Simulation summary

Zr2Ru5Si3 (Cmc21) was studied in r²SCAN, where its C44 equals 78.5 GPa. P-type carriers in tetragonal Pd2OF2 (I4_1/amd, tetragonal) was studied in HSE06 with spin–orbit coupling (remark: The holes are so heavy that they may hop rather than move in bands, which the calculation assumes), where its maximum S²σ/τ at 300 K equals 17 ×10¹⁰ W/(m K² s), its maximum S²σ/τ at 600 K equals 25 ×10¹⁰ W/(m K² s) and its maximum S²σ/τ at 900 K equals 25 ×10¹⁰ W/(m K² s).